With DFT (PBE), we obtain for RbLiPr2H6 (space group P4/nmm, no. 129) (remark: 4f moments left out) a net spin moment of 0.00 Bohr magnetons per atom.